Simulation summary

DFT-LDA predicts that Sr2MgH6 (P-3m1) has a calculated band gap of 2.41 eV.
MACE-MPA-0 (machine-learned potential) predicts that Co7Ag (Fm-3m) has a B0 of 181 GPa.
r2SCAN meta-GGA gives trigonal Ga2Sb4N3P3 (P3m1) a heat of formation of 0.26 eV per atom.
r2SCAN meta-GGA predicts that rhombohedral Ge7SSe5Te (R3m) has an electron band mass of 0.25 m_0.